Calculated properties

Task: estimate the HSE06 result for RbVN2 [Fd-3m].
Answer: calculated band gap 1.3 eV